Simulation summary

When an O atom (bonded to 1 In, 1 Ga and 1 Zn; 3.20 Å from the defect) at interstitial H (charge -1; as H on metal; nearest metals Zn at 1.7 Å, In at 1.9 Å, Zn at 2.6 Å, Zn at 3.4 Å and Ga at 3.4 Å) in amorphous form of InGaZnO4 is calculated with HSE06 on r2SCAN geometries (remark: such values missed their lab check; a learned potential made the glass; usually not the lowest form at this charge), the C_Q (e²qQ/h) of ¹⁷O is 6.11 MHz.
When an O atom (bonded to 2 Ga and 1 Zn; 3.08 Å from the defect) at interstitial H (charge +1; as a hydroxyl; nearest metals Ga at 2.3 Å, Zn at 2.7 Å, In at 2.7 Å, Ga at 2.9 Å and In at 2.9 Å) in a-InGaZnO (In:Ga:Zn = 1:3:2) is calculated with HSE06 on r2SCAN geometries (remark: such values missed their lab check; a learned potential made the glass), the C_Q (e²qQ/h) of ¹⁷O is 5.48 MHz.
We ran DFT (r2SCAN) on an O atom (bonded to 3 In and 1 Ga at 1.94 to 2.27 Å) in amorphous indium-gallium oxide (1:2 In:Ga) (quenched structure 2, no defects) (remark: such values missed their lab check; a learned potential made the glass) and found that its C_Q (e²qQ/h) of ¹⁷O is -2.19 MHz and its η (EFG) is 0.82.
When an O atom (bonded to 3 In and 1 Zn; to 2 In and 2 Zn without the defect; 2.97 Å from the defect) at an O vacancy (charge 0; the missing O was bonded to 1 In, 1 Ga and 2 Zn; nearest metals Ga at 1.7 Å, Zn at 1.7 Å, In at 1.8 Å, Zn at 2.3 Å and In at 3.4 Å) in a-InGaZnO (In:Ga:Zn = 1:1:2) is calculated with DFT (r2SCAN) (remark: such values missed their lab check; a learned potential made the glass), the C_Q (e²qQ/h) of ¹⁷O is 2.45 MHz and the η (EFG) is 0.89.
We ran LAK on r2SCAN geometries on an O atom (bonded to 2 Ga and 1 Zn; 2.65 Å from the defect) at an O vacancy (charge 0; the missing O was bonded to 1 In and 1 Ga; nearest metals Ga at 1.6 Å, In at 1.7 Å, Ga at 2.8 Å, Zn at 3.0 Å and Ga at 3.7 Å) in a-InGaZnO (In:Ga:Zn = 1:4:1) (remark: such values missed their lab check; a learned potential made the glass) and found that its C_Q (e²qQ/h) of ¹⁷O is 4.61 MHz.
When an O atom (bonded to 3 In and 1 Ga at 1.85 to 2.28 Å) in amorphous In-Ga oxide (In:Ga = 1:1) (defect-free, quenched sample 4) is calculated with HSE06 on r2SCAN geometries (remark: such values missed their lab check; a learned potential made the glass), the C_Q (e²qQ/h) of ¹⁷O is -2.09 MHz.
When an O atom (bonded to 3 Ga; 2.68 Å from the defect) (the lower in coupling of 2 such) at an O vacancy holding one H (charge -1; as H on metal; the missing O was bonded to 3 Ga; nearest metals Ga at 1.1 Å, Ga at 1.6 Å, Ga at 2.5 Å, Ga at 3.1 Å and Ga at 3.4 Å) in amorphous form of Ga2O3 is calculated with HSE06 on r2SCAN geometries (remark: such values missed their lab check; a learned potential made the glass; metals trap two of the electrons, and in HSE06 such forms are almost never as stable as charge +1), the C_Q (e²qQ/h) of ¹⁷O is -6.29 MHz.
When an O atom (bonded to 1 In and 2 Zn; 3.64 Å from the defect) at an O vacancy (charge +2; the missing O was bonded to 2 In and 2 Zn; nearest metals In at 2.2 Å, Zn at 2.5 Å, Zn at 2.5 Å, In at 2.7 Å and In at 3.2 Å) in amorphous indium-zinc oxide (1:3 In:Zn) is calculated with HSE06 on r2SCAN geometries (remark: such values missed their lab check; a learned potential made the glass), the C_Q (e²qQ/h) of ¹⁷O is 3.92 MHz.
When an O atom (bonded to 3 In and 1 Zn; 3.25 Å from the defect) at an O vacancy holding one H (charge -1; as H on metal; the missing O was bonded to 2 In and 1 Zn; nearest metals Ga at 1.1 Å, Zn at 1.8 Å, Zn at 2.0 Å, In at 3.3 Å and Zn at 3.4 Å) in a-InGaZnO (In:Ga:Zn = 3:1:1) is calculated with LAK on r2SCAN geometries (remark: such values missed their lab check; a learned potential made the glass; it may ionize in a larger cell; metals trap two of the electrons, and in HSE06 such forms are almost never as stable as charge +1; the sign means little, as η is near 1), the C_Q (e²qQ/h) of ¹⁷O is -1.18 MHz.
When an O atom (bonded to 2 In and 2 Zn; 3.31 Å from the defect) at an O vacancy (charge +2; the missing O was bonded to 1 In and 3 Zn; nearest metals Zn at 1.9 Å, In at 2.1 Å, Zn at 2.2 Å, Zn at 3.1 Å and Zn at 3.2 Å) in amorphous indium-zinc oxide (1:1 In:Zn) is calculated with DFT (r2SCAN) (remark: such values missed their lab check; a learned potential made the glass), the C_Q (e²qQ/h) of ¹⁷O is 3.50 MHz and the η (EFG) is 0.23.
When an O atom (bonded to 2 Ga and 1 Zn; 2.77 Å from the defect) at an O vacancy holding one H (charge +1; as H on metal; the missing O was bonded to 2 Ga and 2 Zn; nearest metals Ga at 1.9 Å, Zn at 2.0 Å, Zn at 2.3 Å, Ga at 2.4 Å and Ga at 3.2 Å) in amorphous gallium-zinc oxide (5:1 Ga:Zn) is calculated with LAK on r2SCAN geometries (remark: such values missed their lab check; a learned potential made the glass), the C_Q (e²qQ/h) of ¹⁷O is 5.50 MHz.
When an O atom (bonded to 2 In, 1 Ga and 1 Zn at 1.93 to 2.14 Å) in a-InGaZnO (In:Ga:Zn = 2:1:2) (quenched structure 1, no defects) is calculated with LAK on r2SCAN geometries (remark: such values missed their lab check; a learned potential made the glass), the C_Q (e²qQ/h) of ¹⁷O is -1.66 MHz.
We ran HSE06 on r2SCAN geometries on an O atom (bonded to 4 Zn; 3.14 Å from the defect) at interstitial H (charge -1; as a hydroxyl; nearest metals Zn at 2.5 Å, Zn at 2.6 Å, In at 2.7 Å, In at 2.8 Å and Zn at 2.9 Å) in a-InGaZnO (In:Ga:Zn = 1:1:4) (remark: such values missed their lab check; a learned potential made the glass; it may ionize in a larger cell; metals trap two of the electrons, and in HSE06 such forms are almost never as stable as charge +1; the sign means little, as η is near 1) and found that its C_Q (e²qQ/h) of ¹⁷O is -1.94 MHz.
We ran HSE06 on r2SCAN geometries on an O atom (bonded to 1 Ga and 2 Zn; 2.51 Å from the defect) at interstitial H (charge -1; as H on metal; nearest metals Zn at 1.6 Å, Zn at 1.8 Å, Zn at 2.6 Å, Ga at 2.9 Å and Zn at 3.2 Å) in amorphous gallium-zinc oxide (1:5 Ga:Zn) (remark: such values missed their lab check; a learned potential made the glass; usually not the lowest form at this charge) and found that its C_Q (e²qQ/h) of ¹⁷O is 4.71 MHz.
When an O atom (bonded to 1 In and 3 Zn; 3.43 Å from the defect) at interstitial H (charge -1; as a hydroxyl; nearest metals Zn at 2.4 Å, Zn at 2.5 Å, Zn at 2.5 Å, Zn at 2.6 Å and Zn at 2.7 Å) in amorphous indium-zinc oxide (1:5 In:Zn) is calculated with DFT (r2SCAN) (remark: such values missed their lab check; a learned potential made the glass; metals trap two of the electrons, and in HSE06 such forms are almost never as stable as charge +1; includes a lasting rearrangement of the glass; the sign means little, as η is near 1), the C_Q (e²qQ/h) of ¹⁷O is -3.12 MHz and the η (EFG) is 1.
We ran HSE06 on r2SCAN geometries on an O atom (bonded to 1 In, 1 Ga and 1 Zn; 3.79 Å from the defect) at interstitial H (charge +1; as a hydroxyl; nearest metals Zn at 2.4 Å, Zn at 2.4 Å, In at 2.7 Å, In at 2.8 Å and In at 2.8 Å) in amorphous In-Ga-Zn oxide (In:Ga:Zn = 2:1:3) (remark: such values missed their lab check; a learned potential made the glass) and found that its C_Q (e²qQ/h) of ¹⁷O is 5.19 MHz.
We ran DFT (r2SCAN) on an O atom (bonded to 2 In and 1 Ga; 1.87 Å from the defect) at interstitial H (charge -1; as a hydroxyl; nearest metals Ga at 2.6 Å, In at 2.6 Å, Ga at 2.6 Å, In at 2.7 Å and Ga at 3.1 Å) in a-InGaZnO (In:Ga:Zn = 2:2:1) (remark: such values missed their lab check; a learned potential made the glass; it may ionize in a larger cell; metals trap two of the electrons, and in HSE06 such forms are almost never as stable as charge +1) and found that its C_Q (e²qQ/h) of ¹⁷O is 3.69 MHz and its η (EFG) is 0.81.
We ran LAK on r2SCAN geometries on an O atom (bonded to 1 In, 2 Ga and 1 Zn; 2.50 Å from the defect) at an O vacancy holding two H (charge 0; as two H on metals; the missing O was bonded to 2 In and 1 Zn; nearest metals In at 2.0 Å, Zn at 2.3 Å, In at 2.4 Å, Ga at 2.8 Å and Ga at 3.4 Å) in a-InGaZnO (In:Ga:Zn = 3:2:1) (remark: such values missed their lab check; a learned potential made the glass) and found that its C_Q (e²qQ/h) of ¹⁷O is -2.87 MHz.
We ran DFT (r2SCAN) on an O atom (bonded to 1 In, 1 Ga and 2 Zn at 1.85 to 2.28 Å) in amorphous In-Ga-Zn oxide (In:Ga:Zn = 4:2:3) (defect-free, quenched sample 5) (remark: such values missed their lab check; a learned potential made the glass) and found that its C_Q (e²qQ/h) of ¹⁷O is 2.75 MHz and its η (EFG) is 0.29.
We ran HSE06 on r2SCAN geometries on an O atom (bonded to 2 In and 2 Ga; 3.86 Å from the defect) at an O vacancy holding two H (charge 0; as two H on metals; the missing O was bonded to 3 In; nearest metals In at 1.9 Å, In at 2.1 Å, In at 2.1 Å, In at 3.7 Å and In at 3.7 Å) in amorphous In-Ga oxide (In:Ga = 3:1) (remark: such values missed their lab check; a learned potential made the glass; the sign means little, as η is near 1) and found that its C_Q (e²qQ/h) of ¹⁷O is -2.98 MHz.
We ran HSE06 on r2SCAN geometries on an O atom (bonded to 2 Ga and 1 Zn; 3.91 Å from the defect) at interstitial H (charge +1; as a hydroxyl; nearest metals Ga at 2.4 Å, Ga at 2.5 Å, Zn at 2.8 Å, Zn at 2.9 Å and Zn at 3.3 Å) in amorphous Ga-Zn oxide (Ga:Zn = 2:1) (remark: such values missed their lab check; a learned potential made the glass; includes a lasting rearrangement of the glass) and found that its C_Q (e²qQ/h) of ¹⁷O is 5.97 MHz.
We ran DFT (r2SCAN) on an O atom (bonded to 1 Ga and 3 Zn; 2.63 Å from the defect) at interstitial H (charge -1; as H on metal; nearest metals Ga at 1.6 Å, Zn at 2.1 Å, In at 2.7 Å, Zn at 3.2 Å and Ga at 3.3 Å) in a-InGaZnO (In:Ga:Zn = 1:3:6) (remark: such values missed their lab check; a learned potential made the glass; usually not the lowest form at this charge; includes a lasting rearrangement of the glass; the sign means little, as η is near 1) and found that its C_Q (e²qQ/h) of ¹⁷O is 2.51 MHz and its η (EFG) is 0.95.
When an O atom (bonded to 2 In and 2 Zn; 3.36 Å from the defect) at an O vacancy (charge 0; the missing O was bonded to 3 In; nearest metals In at 1.3 Å, In at 1.9 Å, In at 2.6 Å, In at 3.6 Å and Zn at 3.8 Å) in a-InGaZnO (In:Ga:Zn = 3:1:2) is calculated with HSE06 on r2SCAN geometries (remark: such values missed their lab check; a learned potential made the glass), the C_Q (e²qQ/h) of ¹⁷O is 1.98 MHz.
We ran r2SCAN with semicore states on an O atom (bonded to 4 In at 2.07 to 2.25 Å) in amorphous form of In2O3 (quenched structure 2, no defects) (remark: such values missed their lab check; a learned potential made the glass) and found that its C_Q (e²qQ/h) of ¹⁷O is 3.04 MHz.